Simulation summary

Mg₂HoCoCu₈ intermetallic (P6₃/mmc, #194)
functional: GGA-PBE
heat of formation: -0.1 eV/atom

Ti₄Ni₄GeSi₃ (Pm, #6)
functional: LDA
remark: doubtful: it includes the strain energy of another functional's geometry
heat of formation: -0.9 eV/atom